Calculated properties

We ran transition-state theory on rev-vdW-DF2//r²SCAN+rVV10 (no better than guessing on published processes) on the initial uptake of tetrakis(dimethylamido)hafnium after the inhibitor (dimethylamino)trimethylsilane (100 Pa; a layer with a one-molecule gap in each cell wherever it stays) on bare W(110) surface relative to amorphous TiO2 with 4.1 OH nm⁻² (partial pressure of the precursor: 10 Pa) (remark: this method missed its lab check on sticking probabilities; first steps on ideal surfaces, not a film's selectivity; one patch of a glass that a learned potential made; the limits are for a further step that takes 1 s or no time; this approach missed its lab check on selectivity; uptake on TiO2 may be too low; uptake on W(110) may be too high) and found that its lower limit of log_10[R_uptake(W(110))/R_uptake(TiO2)] at 150 °C is 0.0, its lower limit of log_10[R_uptake(W(110))/R_uptake(TiO2)] at 250 °C is 0.0, its lower limit of log_10[R_uptake(W(110))/R_uptake(TiO2)] at 350 °C is 0.0, its upper limit of the log10 uptake-rate ratio W(110)/TiO2 at 150 °C is 2.5, its upper limit of the log10 uptake-rate ratio W(110)/TiO2 at 250 °C is 3.9 and its upper limit of the log10 uptake-rate ratio W(110)/TiO2 at 350 °C is 4.9.